Computed values

At the r2SCAN with HSE06 band edges level, N substituting for S in Cd5 O1 S4 in I-4m2, No. 119 (site 4f at 0 0.5 0.66) shows a unpaired electrons (charge 0) of 1 and a unpaired electrons (charge -1) of 0.00.